First-principles data

(100) PdNiGe2 surface in Pmn21, thickness t = 3.5 Å; PBEsol; surface energy per unit area: 1.3 J/m^2
shcherbinaite (V2O5), (010) face, thickness t = 17.3 Å; PBEsol; surface energy per unit area: 0.7 J/m^2